Calculated properties

[ωB97M-V//ωB97X-D3(BJ)] gas-phase dissociation GeH(OMe)⁺ → GeH + OCH3⁺ (rearranged) (remark: not checked against measurements): dissociation energy D_0 = 2.12 eV
[ωB97M-V//ωB97X-D3(BJ)] MoF2Cl4⁺ → MoFCl4⁺ + F (gas phase) (remark: not checked against measurements): dissociation energy D_0 = 1.93 eV
[ωB97M-V//ωB97X-D3(BJ)] elimination of neutral NH3 from gaseous GeF4(NH3)⁻ (a loosely bound anionic complex) to form GeF4⁻ (remark: not checked against measurements): dissociation energy D_0 = 0.28 eV
[ωB97M-V//ωB97X-D3(BJ)] GeH2(SiH3)⁻(g) → GeH2⁻(g) + SiH3(g) (remark: not checked against measurements): dissociation energy D_0 = 3.01 eV